1. zirconium tetrachloride (space group P2/c), +1.2% biaxial strain in the (010) plane: PBE+D3(BJ) longest Zr bond length in the first coordination shell 2.676 angstrom, strain component in the direction normal to (010) -0.837 %
2. zirconium disilicide (space group Fddd): DFT-PBEsol longest Zr bond length in the first coordination shell 2.960 angstrom
3. Zr3NbTi4Si8 (space group Pmm2), +1.6% biaxial strain in the (001) plane: DFT-PBE longest Zr bond length in the first coordination shell 3.097 angstrom, strain component in the direction normal to (001) -2.078 %
4. ordered Hf0.25Zr0.75N (space group Cmmm): DFT-PBE longest Zr bond length in the first coordination shell 2.327 angstrom
5. Zr2Ti3N5 (space group C2/m), +2.4% uniaxial strain along [001]: DFT-PBE longest Zr bond length in the first coordination shell 2.326 angstrom, average transverse strain -0.621 %
6. Sr3ZrHfTiO9 (space group Amm2), at 20 GPa: DFT (LDA) longest Zr bond length in the first coordination shell 2.026 angstrom, ΔV/V0 -8.619 %
7. ordered Zr0.25Ti0.75O2 (space group Cmmm), -0.8% biaxial strain in the (010) plane: DFT-PBE longest Zr bond length in the first coordination shell 2.103 angstrom, strain component in the direction normal to (010) 0.262 %
8. Co6HfZr2Si6 (space group C2/m), -1.6% biaxial strain in the (001) plane: DFT-r2SCAN longest Zr bond length in the first coordination shell 3.052 angstrom, strain component in the direction normal to (001) 1.013 %
9. Y2ZrO5 (space group C2/c), +0.75% biaxial strain in the (001) plane: DFT-PBEsol longest Zr bond length in the first coordination shell 2.154 angstrom, strain component in the direction normal to (001) -0.815 %
10. ZrTaSiGe (space group Pmm2), +0.5% biaxial strain in the (010) plane: DFT-PBEsol longest Zr bond length in the first coordination shell 3.182 angstrom, strain component in the direction normal to (010) -0.475 %
11. ordered Hf0.5Zr0.5Si (space group Pmc21): DFT-PBE longest Zr bond length in the first coordination shell 2.914 angstrom
12. ZrMo2O8 (space group C2/c), +2% uniaxial strain along [100]: DFT-PBE longest Zr bond length in the first coordination shell 2.386 angstrom, average transverse strain -0.965 %
13. HfZr2TiO8 (space group Pm), +3.6% uniaxial strain along [100]: DFT-PBEsol longest Zr bond length in the first coordination shell 2.111 angstrom, average transverse strain -1.585 %
14. HfZr3O8 (space group Pm), -1.2% biaxial strain in the (001) plane: DFT-PBEsol longest Zr bond length in the first coordination shell 2.216 angstrom, strain component in the direction normal to (001) 1.092 %
15. Hf4Zr2NbN7 (space group C2/m), -1.5% uniaxial strain along [001]: DFT-PBE longest Zr bond length in the first coordination shell 2.355 angstrom, average transverse strain 0.479 %
16. monoclinic zirconia (space group P21/c), +0.8% biaxial strain in the (100) plane: DFT-PBE longest Zr bond length in the first coordination shell 2.327 angstrom, strain component in the direction normal to (100) -0.595 %
17. BaAg2ZrTe4 (space group Cmm2): DFT-PBE longest Zr bond length in the first coordination shell 2.765 angstrom
18. ordered Zr0.5Ti0.5H (space group Pmmm), +1% uniaxial strain along [010]: DFT-PBEsol longest Zr bond length in the first coordination shell 2.015 angstrom, average transverse strain -0.284 %
19. Nb3ZrO8 (space group Cmmm): DFT-r2SCAN longest Zr bond length in the first coordination shell 2.205 angstrom
20. Pb2ZrSnO6 (space group Pmm2), -1.5% uniaxial strain along [100]: DFT-r2SCAN longest Zr bond length in the first coordination shell 2.184 angstrom, average transverse strain 0.416 %
21. Zr3GeO8 (space group Immm), -1% uniaxial strain along [010]: DFT-PBE longest Zr bond length in the first coordination shell 2.148 angstrom, average transverse strain 0.122 %
22. Zr2SiGeO8 (space group Pmmm): DFT-PBEsol longest Zr bond length in the first coordination shell 2.089 angstrom
23. Hf4ZrC2N3 (space group Imm2), +0.5% biaxial strain in the (001) plane: DFT-PBE longest Zr bond length in the first coordination shell 2.375 angstrom, strain component in the direction normal to (001) -0.274 %
24. ZrGe3Si2N8 (space group C2), -1.5% biaxial strain in the (001) plane: DFT-PBEsol longest Zr bond length in the first coordination shell 2.044 angstrom, strain component in the direction normal to (001) 0.875 %
25. Zr5TiN6 (space group Pmmm), -1% biaxial strain in the (001) plane: DFT-r2SCAN longest Zr bond length in the first coordination shell 2.305 angstrom, strain component in the direction normal to (001) 0.674 %
26. SnPbZr2O6 (space group Pmm2), +1.5% uniaxial strain along [010]: DFT-PBE longest Zr bond length in the first coordination shell 2.346 angstrom, average transverse strain -0.551 %
27. lead zirconate (space group Amm2), -0.8% biaxial strain in the (001) plane: DFT-r2SCAN longest Zr bond length in the first coordination shell 2.222 angstrom, strain component in the direction normal to (001) 0.750 %
28. HfZrO4 (space group P21/c), -1.5% biaxial strain in the (001) plane: DFT-PBEsol longest Zr bond length in the first coordination shell 2.099 angstrom, strain component in the direction normal to (001) 1.249 %
29. BaSrZr2O6 (space group Amm2), -2.4% uniaxial strain along [001]: DFT-PBEsol longest Zr bond length in the first coordination shell 2.109 angstrom, average transverse strain 0.663 %
30. SrZrC2I2 (space group Cm), +1.6% biaxial strain in the (001) plane: PBE+D3(BJ) longest Zr bond length in the first coordination shell 2.672 angstrom, strain component in the direction normal to (001) -0.898 %
31. ZrWO5 (space group Pmm2), at 10 GPa: DFT-PBE longest Zr bond length in the first coordination shell 2.182 angstrom, ΔV/V0 -10.31 %
32. Hf3ZrS6Se2 (space group Pm), +4.5% biaxial strain in the (001) plane: PBE+D3(BJ) longest Zr bond length in the first coordination shell 2.720 angstrom, strain component in the direction normal to (001) -2.043 %